[PET-OMAD-S (machine-learned potential)] Hf3Zr2C2N3 (No. 160), +1.6% isotropic strain within the (0001) plane: volume per atom = 12.1 Å³/atom